Calculations on KBeN (Cmce) with DFT (LDA) (remark: doubtful: it includes the strain energy of another functional's geometry) yield an enthalpy of formation of -0.73 eV/atom.
With DFT (LDA), we obtain for Hf4C (Pm-3m, no. 221) a mean atomic volume of 17.9 Å³ per atom.
With DFT-r2SCAN, we obtain for Ag7Sn (Fm-3m, no. 225) (+1.5% biaxial strain parallel to (111), zero out-of-plane strain) a N(E) within ~0.2 eV of EF of 0.247 states/eV per atom, a ΔE vs. the undeformed cell of 5.264 meV atom⁻¹ and an average in-plane stress (σxx + σyy)/2 (tensile > 0) of 3.004 GPa.
Calculations on Ag2YInI6 (R3, no. 146) with DFT-r2SCAN yield a mean clamped-ion dielectric constant of 5.260 and a n∞ (orientational average) of 2.293.